When PbSi2N4 [P21/m] is calculated with PET-OMat-S (machine-learned potential), the min. optical phonon freq. at Γ (imag. as negative) is 47.71 cm⁻¹.